{"compound": "V_O + F near the interface of amorphous SiO2 on beta-Ga2O3(-201)", "system": "depth 1.0 Å in β-Ga2O3 (from interface 1)", "method": "TASK", "remark": "one site in one model; the same calculation in HSE06 missed its lab check", "(+1/0) CTL referenced to the VBM of β-Ga2O3 [eV]": 3.49, "(0/-1) CTL referenced to the VBM of β-Ga2O3 [eV]": 4.18}
{"compound": "O vacancy with 2 N in place of 2 O beside it near the interface of amorphous Al2O3 on β-Ga2O3(-201)", "system": "depth 1.1 Å in β-Ga2O3 (from interface 1)", "method": "hybrid DFT (HSE06)", "remark": "one site in one model; involves a charge at which two N have bonded as N2 or its anion; the defect moves or rebonds away from this site; includes a wider rearrangement of the stack; a broken-symmetry spin state; this method missed its lab check", "(+6/+2) CTL referenced to the VBM of β-Ga2O3 [eV]": 1.81, "(+4/+2) CTL referenced to the VBM of β-Ga2O3 [eV]": 1.83}